Calculated properties

According to DFT (PBEsol), orthorhombic NiV5 in No. 65 has a V/N of 12 Å³ per atom.